Computed values

[DFT (PBEsol)] CdGePAs(11-20) slab [R3m, rhombohedral], 4.1 Å film: mean nearest-neighbor separation = 2.332 angstrom, z_max − z_min of the slab's atomic positions = 2.909 angstrom, minimum nearest-neighbour distance = 2.235 angstrom